DFT results

Calculations on Sc3Fe2Co6Ni (No. 166) with r2SCAN meta-GGA yield a ρ of 6.781 g/cm^3, a nearest-neighbor distance averaged over all atoms of 2.495 Å, an a-axis lattice constant of 4.861 Å, a unit-cell edge length c of 23.66 Å and an average Sc-site bond length (first coordination sphere) of 2.967 Å.

Calculations on Bi4Te4SeS (No. 10) (uniaxial strain ∥ [010]: -2.25%) with GW (G0W0 from r²SCAN) yield a calculated energy band gap of 0.8 eV.